DFT results

With r²SCANh, we obtain for Al1 H1 Ra1 Si1 (P63mc, #186) a calculated min. direct gap of 0.99 eV and a D_calc of 5.21 g cm⁻³.
Calculations on FeO2 (P42/mnm) with r²SCAN+U yield a calculated min. direct gap of 1.39 eV.
With HSE, we obtain for Br6 Cr3 F1 Te1 (P3m1, #156) a calculated min. direct gap of 2.38 eV.
Calculations on KTiCl3 (Pnma) with r²SCAN yield a calculated min. direct gap of 0.93 eV.
With PBE0, we obtain for F8 Pb3 Sr1 (Pm, #6) a calculated min. direct gap of 6.71 eV, a D_calc of 7.41 g cm⁻³ and an E_compound − E_competing phases of 27 meV per atom.
Calculations on ordered In0.5Ga0.5S (P2/m, #10) with r²SCAN yield a calculated min. direct gap of 2.13 eV.
With HSE, we obtain for Ag1 Au1 Cl6 Cs2 (I4cm, #108) a calculated min. direct gap of 2.21 eV.
Calculations on O5 Sb2 (C2/c, #15) with HSE yield a calculated min. direct gap of 2.36 eV.